Calculated properties

We ran PET-OMat-S (machine-learned potential) on a Ge substitutional on Al (site 2 of 3) in GaAl₃O₆ in R3 (1 in 12) and found that its ΔE_sub is 5.23 eV. We ran DFT (PBE) on the (10-10) surface of MgAl in R-3m (6.2 Å film) and found that its WF is 3.94 eV. We ran DFT (LDA) on B₆N₃AsP₂ in P31m and found that its average volume per atom is 8.8 Å³/atom. When a (100)-oriented MgBi₂O₆ surface in P4₂/mnm (4.9 Å film) is calculated with DFT (r2SCAN), the avg. NN distance rNN is 2.028 Å, the vertical distance between the film's topmost and bottommost nuclei is 4.559 Å and the closest atom–atom distance is 1.979 Å.